According to DFT-HSE06, interstitial O near the interface of amorphous Al2O3 on amorphous InGaZnO4 (0.8 Å into the amorphous InGaZnO4 from interface 1, bonded to 1 O at charge +2, bonded to 1 Al + 1 Ga + 1 Zn at charge -2) (remark: one site in one model; a metastable level; this method missed its lab check) has a (+1/0) charge transition level above the a-InGaZnO4 VBM of 1.60 eV, an E_CBM(a-InGaZnO4) − ε(+1/0) of 1.02 eV, a (+1/0) charge transition level above the a-Al2O3 VBM of 1.21 eV and an E_CBM(a-Al2O3) − ε(+1/0) of 4.23 eV. At the DFT-r2SCAN level, interstitial H near the interface of amorphous SiO2 on amorphous InGaZnO4 (model 2) (5.0 Å into the amorphous InGaZnO4 from interface 1, bonded to 1 O at charge +1, bonded to 2 In at charge -1) (remark: one site in one model; one charge is only metastable; the glass itself may hold the carrier; the same calculation in HSE06 missed its lab check) shows a (+1/-1) charge transition level above the a-InGaZnO4 VBM of 2.49 eV.